α-Ge3N4, Cu atom occupying a Ge lattice site (Cu_Ge) (site 2 of 2), sublattice concentration 1/12
functional: DFT (LDA)
remark: doubtful: it includes the strain energy of another functional's geometry
ΔE_sub: 5.07 eV

Ti2GeO6 (P42/mnm), Bi atom occupying a Ti lattice site (Bi_Ti), sublattice concentration 1/8
functional: rev-vdW-DF2
remark: doubtful: it includes the strain energy of another functional's geometry
ΔE_sub: 7.31 eV

Sc4Ge3 (I-43d), In atom occupying a Ge lattice site (In_Ge), sublattice concentration 1/12
functional: PET-OMat-S (machine-learned potential)
ΔE_sub: 1.59 eV

BaAg2Sb2 (Cmme), Sr atom occupying a Ba lattice site (Sr_Ba), sublattice concentration 1/6
functional: PET-OMat-S (machine-learned potential)
ΔE_sub: 0.35 eV